Simulation summary

OH-terminated α-Al$_{2}$O$_{3}$(0001) with 15.3 bridging OH nm⁻², band of the O-H stretch of OH bonded to two Al (one mode per cell) at the reacting site after the step O-SiMe3* + Al2Me6 → O-Al2Me5* + SiMe4 (earlier: SiMe3(NMe2) binds at O-H and loses NMe2 as HNMe2), cell area 1.4 nm² | r²SCAN+rVV10 (remark: such values missed their lab check in r2SCAN+rVV10; the product may have lower forms) | harmonic vibrational frequency: 3859 1/cm | anharmonic frequency (Morse estimate): 3672 1/cm | harmonic vibrational frequency upon H-to-D isotopic substitution: 2809 1/cm
bixbyite yttrium sesquioxide, Fe-on-Y substitution, charge -2, spin 3/2, on the Y site with 6 O at a mean 2.28 Å, about C1 symmetry, nucleus: Y with 6 O at 2.25 to 2.36 Å, 3.2 Å from the atom with the most spin, mean of 2 alike | HSE06 (remark: hardly checked against measurements for such a metal; the isotropic part lacks core polarization) | ⁸⁹Y principal hyperfine coupling constant (smallest in magnitude): 5.09 MHz | yttrium-89 principal hyperfine coupling of intermediate magnitude: 5.18 MHz | largest-magnitude principal value of the ⁸⁹Y hyperfine tensor: 6.93 MHz